1. BaSr2V2O8 (R-3m): r2SCAN m_e* in the ab plane 3.0 m0, electron effective mass m_e* along the c direction 2.6 m0
2. YNbGa (P4/nmm): r2SCAN E_form -0.48 eV per atom
3. TiP-type zirconium monoarsenide (P6_3/mmc): r2SCAN unscreened free-electron (Drude) plasma energy 2.98 eV, minimum unscreened plasma energy over polarizations 2.33 eV, lowest-energy plasmon 18.68 eV, plasmonic figure of merit −ε′/ε″ at 633 nm 0.18, solar absorptance α_s (opaque) 46 %, visible light transmittance of a 10 nm film 34 %
4. Ta2NiGe (P-1): r2SCAN mean atomic volume 15.2 Å³ per atom
5. NiSnF4 (C2): r2SCAN+U+rVV10 mean Ni Bader volume 8.8 Å^3, mean Sn Bader volume 21.0 Å^3, mean F Bader volume 13.2 Å^3
6. Nb4NiGe (P4/mcc): r2SCAN per-atom electron population of the occupied Ge(4p) states 2.9, Ge 4p-band center vs. E_F (occupied states) -3.88 eV
7. Zr4Ru3Cu (Pmmm): r2SCAN calculated energy gap 0.00 eV
8. Ca3Ag2 (P4/mbm): r2SCAN DOS at the Fermi level 0.78 per eV per atom